Simulation summary

Crystal; System; Theory; Remark; Result
adsorbed H2 on the Ru/Si-terminated (110) surface of CsCl-type RuSi; -; r2SCAN+rVV10//rev-vdW-DF2; the same calculation in rev-vdW-DF2 missed its lab check; adsorption energy (negative if bound) -0.48 eV
AlH(N(CH3)2)2 adsorbed on Al-terminated γ-TiAl(110); -; RPBE//rev-vdW-DF2; the same calculation in rev-vdW-DF2 missed its lab check; "adsorption energy (negative if bound) -1.63 eV; formation energy (against Al(s), CH4(g), NH3(g) and H2(g)) 2.93 eV"
Pt(MeCp)Me3 adsorbed on amorphous Si3N4 with 4.3 NH2 and 4.3 NH per nm²; molecular adsorption, coverage 0.86 nm⁻²; ωB97M-V//r2SCAN+rVV10; "not checked against measurements; one small patch, and a learned potential made the glass; the surface is metastable, as it has a lower form"; adsorption energy (negative if bound) -0.88 eV
acetic acid adsorbed on hydroxylated hexagonal La2O3(0001), with 10.0 OH per nm²; molecular adsorption, coverage 0.83 nm⁻²; RPBE-D3//r2SCAN+rVV10; "not checked against measurements; one of several forms of this termination; the surface is metastable, as it has a lower form; at best metastable, as a reacted form is lower in r2SCAN+rVV10; a bond of the surface opens"; adsorption energy (negative if bound) -0.37 eV
Hhfac adsorbed on Ir(211); Hhfac: hexafluoroacetylacetone (enol); r2SCAN+rVV10//rev-vdW-DF2; the same calculation in rev-vdW-DF2 missed its lab check; "adsorption energy (negative if bound) -3.05 eV; formation energy (against H2O(g), CH4(g), HF(g) and H2(g)) 7.51 eV"
CH3CHCH2 on the (321) surface of molybdenum; -; optB88-vdW//rev-vdW-DF2; the same calculation in rev-vdW-DF2 missed its lab check; "adsorption energy (negative if bound) -1.67 eV; formation energy (against CH4(g) and H2(g)) 1.13 eV"
2-butyne adsorbed on hydroxylated α-Al2O3(0001), with 15.3 bridging OH per nm²; molecular adsorption, coverage 0.73 nm⁻²; RPBE-D3//r2SCAN+rVV10; not checked against measurements; adsorption energy (negative if bound) -0.59 eV
SiMe3(NHSiMe3) adsorbed on Ge(100)-(2×1), with one Cl on each dimer atom; molecular adsorption, coverage 0.78 nm⁻²; ωB97M-V//r2SCAN+rVV10; not checked against measurements; adsorption energy (negative if bound) -0.53 eV
atomic F adsorbed on a free monolayer of MoS2, with one top S in 16 missing; 0.72 adsorbates per nm²; RPBE-D3//r2SCAN+rVV10; not checked against measurements; "adsorption energy (negative if bound) -3.99 eV; adsorption energy (against half a free F2 molecule) -3.01 eV"
CF2 adsorbed on bare InP(110); coverage 0.68 per nm², intact; r2SCAN+rVV10; "this method missed its lab check; a bond of the surface opens"; adsorption energy (negative if bound) -1.30 eV
SiF3N(CH3)2(ads) on Mo3Si(110) with Si termination; -; r2SCAN+rVV10//rev-vdW-DF2; the same calculation in rev-vdW-DF2 missed its lab check; "adsorption energy (negative if bound) -0.69 eV; formation energy (against CH4(g), NH3(g), SiH4(g), HF(g) and H2(g)) -3.34 eV"
AlMe3 adsorbed on GaN(10-10), with one F on each top Ga and one H on each top N; coverage 1.01 per nm², intact; r2SCAN+rVV10; "not checked against measurements; counts from the monomer, though the vapour can be largely dimers; at best metastable, as a reacted form is lower in r2SCAN+rVV10"; adsorption energy (negative if bound) -1.14 eV